Q: What does r²SCAN give for Ag2Mg5Y [Immm]?
A: The ħω_p (intraband, unscreened) is 5.38 eV, the lowest of the three principal unscreened plasma energies is 5.14 eV, the lowest plasmon frequency is 10.19 eV, the Q_LSP (−ε′/ε″) at 633 nm is 0.72, the percentage of solar radiation absorbed by an opaque slab is 28 % and the T_lum (film thickness 10 nm) is 25 %.

Task: estimate the r2SCAN+rVV10 result for BiGaIn3 [P21/m].
Answer: ħω_p (intraband, unscreened) 4.96 eV, lowest of the three principal unscreened plasma energies 4.57 eV, lowest plasmon frequency 11.81 eV, Q_LSP (−ε′/ε″) at 633 nm 0.74, percentage of solar radiation absorbed by an opaque slab 22 % and T_lum (film thickness 10 nm) 10 %

Task: estimate the r²SCAN result for Al4AuSc5 [P4/mmm].
Answer: ħω_p (intraband, unscreened) 3.06 eV, lowest of the three principal unscreened plasma energies 1.74 eV, lowest plasmon frequency 14.02 eV, Q_LSP (−ε′/ε″) at 633 nm 0.10, percentage of solar radiation absorbed by an opaque slab 43 % and T_lum (film thickness 10 nm) 22 %

Task: estimate the r²SCAN result for SrCaPd2 [P4/mmm].
Answer: ħω_p (intraband, unscreened) 3.65 eV, lowest of the three principal unscreened plasma energies 3.53 eV, lowest plasmon frequency 9.73 eV, Q_LSP (−ε′/ε″) at 633 nm 0.92, percentage of solar radiation absorbed by an opaque slab 37 % and T_lum (film thickness 10 nm) 42 %

Q: What does r²SCAN give for AuPd9Te2 [P4/mmm]?
A: The ħω_p (intraband, unscreened) is 2.60 eV, the lowest of the three principal unscreened plasma energies is 1.99 eV, the Q_LSP (−ε′/ε″) at 633 nm is 0.45, the percentage of solar radiation absorbed by an opaque slab is 35 %, the T_lum (film thickness 10 nm) is 19 % and the spectral extent of optical hyperbolicity is 0.00 eV.

Task: estimate the r²SCAN result for Hf3N8TiZr4 [R-3m].
Answer: ħω_p (intraband, unscreened) 7.25 eV, lowest of the three principal unscreened plasma energies 7.05 eV, lowest plasmon frequency 3.27 eV, transparency window width above the plasmon energy 0.00 eV, Q_LSP (−ε′/ε″) at 633 nm 4.2 and percentage of solar radiation absorbed by an opaque slab 14 %

Task: estimate the r²SCAN result for Mg3Ir [Pnma].
Answer: ħω_p (intraband, unscreened) 4.15 eV, lowest of the three principal unscreened plasma energies 3.99 eV, lowest plasmon frequency 13.18 eV, Q_LSP (−ε′/ε″) at 633 nm 0.28, percentage of solar radiation absorbed by an opaque slab 37 % and T_lum (film thickness 10 nm) 25 %

Q: What does r²SCAN give for Al4Sc3 [Immm]?
A: The ħω_p (intraband, unscreened) is 3.81 eV, the lowest of the three principal unscreened plasma energies is 2.78 eV, the lowest plasmon frequency is 14.77 eV, the percentage of solar radiation absorbed by an opaque slab is 44 %, the T_lum (film thickness 10 nm) is 26 % and the spectral extent of optical hyperbolicity is 0.00 eV.

Task: estimate the r²SCAN result for As3P2SbY6 [C2/m].
Answer: ħω_p (intraband, unscreened) 1.77 eV, lowest plasmon frequency 16.04 eV, percentage of solar radiation absorbed by an opaque slab 63 %, T_lum (film thickness 10 nm) 40 %, spectral extent of optical hyperbolicity 0.00 eV and mean imaginary dielectric constant ε₂ due to interband transitions at wavelengths of 800 to 2500 nm 6.8

Q: What does r²SCAN give for ScV2Ru3 [P4/mmm]?
A: The ħω_p (intraband, unscreened) is 3.71 eV, the lowest of the three principal unscreened plasma energies is 2.43 eV, the lowest plasmon frequency is 10.82 eV, the percentage of solar radiation absorbed by an opaque slab is 38 %, the T_lum (film thickness 10 nm) is 8 % and the spectral extent of optical hyperbolicity is 0.00 eV.

Q: What does r²SCAN give for Ba2Ga3GePd4 [P-4m2]?
A: The ħω_p (intraband, unscreened) is 4.24 eV, the lowest of the three principal unscreened plasma energies is 2.40 eV, the lowest plasmon frequency is 11.51 eV, the Q_LSP (−ε′/ε″) at 633 nm is 0.88, the percentage of solar radiation absorbed by an opaque slab is 32 % and the T_lum (film thickness 10 nm) is 39 %.

Q: What does r²SCAN give for Au2GaZn [P4/mmm]?
A: The ħω_p (intraband, unscreened) is 7.97 eV, the lowest of the three principal unscreened plasma energies is 7.34 eV, the lowest plasmon frequency is 11.04 eV, the Q_LSP (−ε′/ε″) at 633 nm is 1.3, the percentage of solar radiation absorbed by an opaque slab is 20 % and the T_lum (film thickness 10 nm) is 21 %.

Q: What does r²SCAN give for CoSb2Sc6 [P-62m]?
A: The ħω_p (intraband, unscreened) is 2.00 eV, the lowest of the three principal unscreened plasma energies is 1.49 eV, the lowest plasmon frequency is 14.84 eV, the percentage of solar radiation absorbed by an opaque slab is 52 %, the T_lum (film thickness 10 nm) is 34 % and the spectral extent of optical hyperbolicity is 0.00 eV.

Task: estimate the r²SCAN result for Mo2VW3 [Cmmm].
Answer: ħω_p (intraband, unscreened) 6.62 eV, lowest of the three principal unscreened plasma energies 6.52 eV, lowest plasmon frequency 10.84 eV, Q_LSP (−ε′/ε″) at 633 nm 0.04, percentage of solar radiation absorbed by an opaque slab 36 % and T_lum (film thickness 10 nm) 17 %

Task: estimate the r²SCAN result for Ga3Hf4Rh [Pmm2].
Answer: ħω_p (intraband, unscreened) 3.44 eV, lowest of the three principal unscreened plasma energies 2.12 eV, lowest plasmon frequency 15.64 eV, Q_LSP (−ε′/ε″) at 633 nm 0.14, percentage of solar radiation absorbed by an opaque slab 42 % and T_lum (film thickness 10 nm) 30 %

Task: estimate the r²SCAN result for YPdGe3 [Cmmm].
Answer: ħω_p (intraband, unscreened) 4.36 eV, lowest of the three principal unscreened plasma energies 2.46 eV, lowest plasmon frequency 14.53 eV, percentage of solar radiation absorbed by an opaque slab 41 %, T_lum (film thickness 10 nm) 22 % and spectral extent of optical hyperbolicity 0.00 eV

Task: estimate the r²SCAN result for Ge3Ir2Ni [R-3c].
Answer: ħω_p (intraband, unscreened) 5.45 eV, lowest of the three principal unscreened plasma energies 4.51 eV, lowest plasmon frequency 19.58 eV, Q_LSP (−ε′/ε″) at 633 nm 0.52, percentage of solar radiation absorbed by an opaque slab 39 % and T_lum (film thickness 10 nm) 31 %

Task: estimate the r²SCAN result for In3La [I4/mmm].
Answer: ħω_p (intraband, unscreened) 4.26 eV, lowest of the three principal unscreened plasma energies 4.15 eV, lowest plasmon frequency 11.74 eV, Q_LSP (−ε′/ε″) at 633 nm 0.69, percentage of solar radiation absorbed by an opaque slab 30 % and T_lum (film thickness 10 nm) 20 %

Task: estimate the r²SCAN result for InNTi3 [Cmcm].
Answer: ħω_p (intraband, unscreened) 3.17 eV, lowest of the three principal unscreened plasma energies 2.30 eV, lowest plasmon frequency 14.62 eV, percentage of solar radiation absorbed by an opaque slab 47 %, T_lum (film thickness 10 nm) 24 % and spectral extent of optical hyperbolicity 0.00 eV

Task: estimate the r2SCAN+rVV10 result for IrSr3 [Cmcm].
Answer: ħω_p (intraband, unscreened) 2.59 eV, lowest of the three principal unscreened plasma energies 2.07 eV, lowest plasmon frequency 6.29 eV, Q_LSP (−ε′/ε″) at 633 nm 0.14, percentage of solar radiation absorbed by an opaque slab 50 % and T_lum (film thickness 10 nm) 38 %

Task: estimate the r²SCAN result for Cr3Ni5 [Cmmm].
Answer: ħω_p (intraband, unscreened) 3.62 eV, lowest of the three principal unscreened plasma energies 3.32 eV, lowest plasmon frequency 11.09 eV, percentage of solar radiation absorbed by an opaque slab 36 %, T_lum (film thickness 10 nm) 13 % and spectral extent of optical hyperbolicity 0.00 eV

Task: estimate the r²SCAN result for Ge3RhY [P2/m].
Answer: ħω_p (intraband, unscreened) 4.00 eV, lowest of the three principal unscreened plasma energies 2.91 eV, lowest plasmon frequency 16.75 eV, percentage of solar radiation absorbed by an opaque slab 48 %, T_lum (film thickness 10 nm) 28 % and spectral extent of optical hyperbolicity 0.00 eV

Q: What does r²SCAN give for InPrPt4 [F-43m]?
A: The ħω_p (intraband, unscreened) is 3.42 eV, the lowest plasmon frequency is 12.73 eV, the percentage of solar radiation absorbed by an opaque slab is 42 %, the T_lum (film thickness 10 nm) is 15 % and the mean imaginary dielectric constant ε₂ due to interband transitions at wavelengths of 800 to 2500 nm is 39.

Q: What does r²SCAN give for InPdTm [P-62m]?
A: The ħω_p (intraband, unscreened) is 4.03 eV, the lowest of the three principal unscreened plasma energies is 3.18 eV, the Q_LSP (−ε′/ε″) at 633 nm is 0.11, the percentage of solar radiation absorbed by an opaque slab is 43 %, the T_lum (film thickness 10 nm) is 30 % and the mean imaginary dielectric constant ε₂ due to interband transitions at wavelengths of 800 to 2500 nm is 28.

Q: What does r²SCAN give for Mg5ZrAg6 [Immm]?
A: The ħω_p (intraband, unscreened) is 3.96 eV, the lowest of the three principal unscreened plasma energies is 3.09 eV, the lowest plasmon frequency is 8.71 eV, the Q_LSP (−ε′/ε″) at 633 nm is 0.83, the percentage of solar radiation absorbed by an opaque slab is 28 % and the T_lum (film thickness 10 nm) is 25 %.

Q: What does r²SCAN give for Al2AsRh5 [Pbam]?
A: The ħω_p (intraband, unscreened) is 2.60 eV, the lowest of the three principal unscreened plasma energies is 2.30 eV, the lowest plasmon frequency is 20.98 eV, the percentage of solar radiation absorbed by an opaque slab is 42 %, the T_lum (film thickness 10 nm) is 16 % and the spectral extent of optical hyperbolicity is 0.00 eV.

Q: What does r²SCAN give for SrLaIn2 [P4/mmm]?
A: The ħω_p (intraband, unscreened) is 3.81 eV, the lowest of the three principal unscreened plasma energies is 3.55 eV, the lowest plasmon frequency is 10.30 eV, the Q_LSP (−ε′/ε″) at 633 nm is 0.26, the percentage of solar radiation absorbed by an opaque slab is 40 % and the T_lum (film thickness 10 nm) is 24 %.

Q: What does r²SCAN give for C2CoY [Amm2]?
A: The ħω_p (intraband, unscreened) is 2.20 eV, the lowest of the three principal unscreened plasma energies is 1.96 eV, the lowest plasmon frequency is 15.72 eV, the percentage of solar radiation absorbed by an opaque slab is 56 %, the T_lum (film thickness 10 nm) is 39 % and the spectral extent of optical hyperbolicity is 0.15 eV.

Task: estimate the r²SCAN result for SrPdZn2Si [Imm2].
Answer: ħω_p (intraband, unscreened) 5.08 eV, lowest of the three principal unscreened plasma energies 4.48 eV, lowest plasmon frequency 12.99 eV, Q_LSP (−ε′/ε″) at 633 nm 0.25, percentage of solar radiation absorbed by an opaque slab 39 % and T_lum (film thickness 10 nm) 27 %

Q: What does r²SCAN give for AgOZr6 [P-1]?
A: The ħω_p (intraband, unscreened) is 2.50 eV, the lowest of the three principal unscreened plasma energies is 2.09 eV, the lowest plasmon frequency is 15.15 eV, the Q_LSP (−ε′/ε″) at 633 nm is 0.02, the percentage of solar radiation absorbed by an opaque slab is 42 % and the T_lum (film thickness 10 nm) is 22 %.

Task: estimate the r²SCAN result for LaP2Pd2 [P4/nmm].
Answer: ħω_p (intraband, unscreened) 3.85 eV, lowest of the three principal unscreened plasma energies 2.65 eV, lowest plasmon frequency 16.27 eV, percentage of solar radiation absorbed by an opaque slab 47 %, T_lum (film thickness 10 nm) 33 % and spectral extent of optical hyperbolicity 0.00 eV

Q: What does r²SCAN give for Ni4Sc3Si4 [Immm]?
A: The ħω_p (intraband, unscreened) is 2.81 eV, the lowest of the three principal unscreened plasma energies is 2.12 eV, the percentage of solar radiation absorbed by an opaque slab is 49 %, the T_lum (film thickness 10 nm) is 23 % and the mean imaginary dielectric constant ε₂ due to interband transitions at wavelengths of 800 to 2500 nm is 22.